Computed values

atomic Ru adsorbed on Ru(10-11) / rev-vdW-DF2 / shortest bond from adsorbate Ru to surface Ru 2.46 Å